Computed values

compound; symmetry; system; method; result
CaCN₂; R-3m; +3% shear strain between [0001] and [1-100]; PBE; "mean distance to the nearest neighbour 1.548 Å; shortest distance from Ca to its first shell of neighbours 2.482 Å; longest distance from Ca to its first shell of neighbours 2.483 Å"
FeMgO₂; R-3m; +3% uniaxial strain along [1-100], other dimensions held; PBE; "mean distance to the nearest neighbour 2.131 Å; shortest distance from Mg to its first shell of neighbours 2.111 Å; longest distance from Mg to its first shell of neighbours 2.148 Å"